When LiNi2Be [Fm-3m] is calculated with PBEsol, the bulk resistivity at room temperature is 4.8 μΩ-cm.
We ran r2SCAN+rVV10 on ordered In0.5Ga0.5S [P-1] and found that its V/N is 22.2 Å^3/atom.